Computed values

Within r²SCAN ΔSCF, Co replacing Ge in rutile GeO2 (charge -1, atom: Ge with 6 O at 1.85 to 1.92 Å, 2.8 Å from the defect) (remark: such values missed their lab check) is found to have a ΔE_B(Ge 2p) relative to the perfect crystal of -0.55 eV, a Ge 2p BE shift due to initial-state effects, relative to the perfect lattice of -0.52 eV and a final-state contribution to the Ge 2p core-level shift relative to the perfect crystal of -0.03 eV.
the surface reaction SiCl2CH2CHCH2_ads → CH2CHCH2_ads + SiCl2_ads at the Co/Si-terminated (110) surface of CoSi2 was studied in rev-vdW-DF2 (remark: this method missed its lab check), where its intrinsic activation energy of the surface step, from the adsorbed reactant equals 1.14 eV.
Within PBEsol on rescaled r²SCAN geometries, a free-standing 0.44 nm diameter [0001] nanowire of Ti (P63/mmc) (4 atoms per repeat) (remark: a lower magnetic state may have been missed) is found to have a highest atom-resolved magnetic moment of 0.48 μB, a minimum atomic magnetic moment m_min (negative when opposite to the largest moment) of 0.07 μB and a Σμ_i over all atoms in the 4-atom cell of 1.51 μB.
Within r²SCAN+rVV10, an antiparallel bilayer of H-WTe2 on PtS2 in AbC BaB stacking (registry given bottom first, anions in caps, strained to a shared lattice constant a) (remark: not checked against measurements) is found to have an absolute K-point VBM position (referenced to the vacuum above) of -4.873 eV, a proportion of the valence-band-edge state localised in layer 1 from the bottom of 2 %, a proportion of the valence-band-edge state localised in layer 2 from the bottom of 98 %, a vacuum-aligned CBM at fractional position 0.70 along Γ→K (top-side vacuum reference) of -4.418 eV, a CBM weight on layer 1 from the bottom of 97 % and a CBM weight on layer 2 from the bottom of 3 %.
A pair made of Ta replacing Hf and Sc replacing Hf in ferroelectric orthorhombic HfO2 (charge +1, spin 1/2, about C1 symmetry, nucleus: Hf with 7 O at 2.03 to 2.26 Å, 2.24 Å from the atom with the most spin) was studied in PBEsol on HSE06 geometries (remark: the electron may be partly the host's own; the isotropic part lacks core polarization), where its Hf-177 isotropic HFCC equals -10.9 MHz and its ¹⁷⁷Hf anisotropic hyperfine parameter b (A∥ = a + 2b) equals -0.03 MHz.
Within ωB97X-D3(BJ), the protolytic elimination of HF from IrF6 + PH3 to form Ir(PH2)F5 in the gas phase is found to have a transition-state entropy at 298 K and 1 bar (relative to the separated reactants, quartet path, step 2 of 2) of -91.1 J/(mol K) and a zero-point contribution to the transition-state enthalpy (relative to the separated reactants, quartet path, step 2 of 2) of 1.1 kJ/mol.
The etch step (*O)2SiF2 + HF(g) → (*O)SiF3 + *OH (HF breaking the Si-O back bond, with a neighbouring group of the surface as the proton's relay; once the site has reacted with 1 HF) on amorphous SiO2 terminated with free OH groups at 1.4 per nm² (at the Si atom initially bonded to two F (1.58, 1.58 Å) and two O (1.59, 1.61 Å), 1.61 Å bond cleaved, 1.45 nm² surface cell) was studied in HSE06-D3(BJ)//r²SCAN+rVV10 with a ωB97M-V cluster correction (remark: not checked against measurements; one patch of a glass that a learned potential made; one site of one small amorphous model; the surface is metastable, as it has a lower form), where its reactant adsorption energy (negative if bound) equals -0.43 eV.
The band of the antisymmetric C-H stretch of CH3 bonded to two Zn (the lower in wavenumber of 2 such; one mode per cell) at the reacting site after the step AlMe2* → AlMe* + Me* (earlier: AlMe3 monomer dissociates at its bond to Me) on a-InGaZnO4, bare surface (A_cell = 1.2 nm²) was studied in r²SCAN+rVV10 (remark: such values missed their lab check in r2SCAN+rVV10; one small patch, and a learned potential made the glass; the product may have lower forms), where its ω_harm equals 3031 cm⁻¹, its anharmonic wavenumber estimated from a Morse potential equals 2904 cm⁻¹ and its harmonic vibrational frequency upon H-to-D isotopic substitution equals 2236 cm⁻¹.
the surface reaction Ti(CH3)Cl3* + SiI3* → Ti(CH3)Cl2* + SiClI3* on an Si-terminated (021) slab of C49-TiSi2 (axes a < c < b) was studied in RPBE//rev-vdW-DF2 (remark: an adsorbed state has a lower form, perhaps behind a barrier; the surface itself rearranges; an adsorbate has partly split; DFT didn't follow the whole path), where its activation energy relative to the separately adsorbed reactants equals 0.61 eV.
P-doped AlN (P63mc, 2.78% of N sites substituted, 1.3×10²¹ cm⁻³) (neutral impurities periodically arranged on sites of 3m symmetry, cell dimensions from r2SCAN for the undoped crystal) was studied in DFT-r2SCAN (remark: not checked against measurements), where its interatomic distance from P averaged over its first nearest neighbors (1NN) equals 2.175 Å, its shortest bond length around P equals 2.163 Å, its d_max(P–NN) equals 2.211 Å, its deviation of the phosphorus position from the ideal site equals 0.05 Å and its mean bond distance between the atom to be replaced and its first neighbours in the perfect host crystal equals 1.891 Å.
Within LAK on r²SCAN geometries, an In atom (bonded to 5 O; 3.73 Å from the defect) at an O vacancy holding one H (charge +1; as H on metal; the missing O was bonded to 2 In and 2 Zn; nearest metals Zn at 2.0 Å, In at 2.1 Å, In at 2.1 Å, Ga at 3.7 Å and Ga at 3.7 Å) in amorphous In-Ga-Zn oxide (In:Ga:Zn = 5:1:6) (remark: such values missed their lab check, which had only other elements; a learned potential made the glass; includes a lasting rearrangement of the glass) is found to have an indium-115 quadrupolar coupling C_Q of -67 MHz.
Within PW6B95-D3(BJ)//ωB97X-D3(BJ) (ωB97X-V for some structures), the reactant complex of the gas-phase ligand exchange Mo(N(CH3)2)4 + AlCl3 → Mo(N(CH3)2)3Cl + Al(N(CH3)2)Cl2 (multiplicity = 1) (remark: not checked against measurements; spin-contaminated) is found to have a ΔH_298 with respect to the isolated reactants of -194.9 kJ/mol.